{"compound": "fluorite CaF2", "method": "GW (G0W0 from PBE)", "calculated band gap [eV]": 10.64, "measured": "band gap = 12.2 eV"}
{"compound": "Si2GeN4", "space_group": "P21/m", "system": "+2% uniaxial strain along [100], other dimensions held", "method": "GFN1-xTB (tight binding)", "calculated band gap [eV]": 3.38}
{"compound": "cubic perovskite RbZnF3", "method": "HSE06 hybrid DFT", "calculated band gap [eV]": 6.36}
{"compound": "In2Ga3P2As3", "space_group": "Imm2", "system": "-1.5% uniaxial strain along [001]", "method": "r2SCAN meta-GGA", "calculated band gap [eV]": 0.83}
{"compound": "HfTi3O8", "space_group": "Cm", "system": "+2.4% shear deformation between [001] and [010]", "method": "HSE06 hybrid DFT", "calculated band gap [eV]": 4.47}
{"compound": "Sn2SSe", "system": "sheet, on the lattice of Ge2SSe", "method": "DFT (PBE)", "calculated band gap [eV]": 1.01}
{"compound": "ZrW5N6", "space_group": "C2/m", "method": "optB88-vdW", "calculated band gap [eV]": 0.00}
{"compound": "Cd5ZnS5Se", "space_group": "P2", "system": "[001] axis strained uniaxially by +3%", "method": "r2SCAN+rVV10", "calculated band gap [eV]": 1.41}